Simulation summary

crystal & theory & remark & log10(kd/s⁻¹) for desorption at 200 °C & log10(kd/s⁻¹) for desorption at 300 °C & log10(kd/s⁻¹) for desorption at 400 °C \\
\hline
C(CH₂CH₃)CH₂CH₂CH₂CH ring adsorbed on Ru(10-11) & detailed balance with unit sticking on r2SCAN+rVV10//rev-vdW-DF2 & the same calculation in rev-vdW-DF2 missed its lab check on binding energies & -3.9 & -0.1 & 2.6 \\